Calculated properties

crystal & system & functional & remark & lower limit of log10 of the uptake rate on Ru(0001) over that on hydroxylated Si$_3$N$_4$ at 250 °C & lower limit of log10 of the uptake rate on Ru(0001) over that on hydroxylated Si$_3$N$_4$ at 350 °C & upper limit of the base-10 logarithm of the rate of uptake on Ru(0001) relative to that on hydroxylated Si$_3$N$_4$ at 250 °C & upper limit of the base-10 logarithm of the rate of uptake on Ru(0001) relative to that on hydroxylated Si$_3$N$_4$ at 350 °C \\
\hline
bare Ru(0001) versus β-Si3N4(0001) with 6.0 OH and 6.0 NH per nm² & initial uptake of tricarbonyl(trimethylenemethane)ruthenium after the inhibitor butanal (100 Pa; a layer with a one-molecule gap in each cell wherever it stays), precursor at 10 Pa & transition-state theory on optB88-vdW//r²SCAN+rVV10 (no better than guessing on published processes) & r2SCAN+rVV10 missed its lab check on sticking probabilities; first steps on ideal surfaces, not a film's selectivity; the limits are for a further step that takes 1 s or no time; the slab has a lower form; this approach missed its lab check on selectivity; uptake on Ru(0001) is rough; uptake on hydroxylated Si3N4 may be too low & 7.2 & 6.2 & 8.4 & 8.3 \\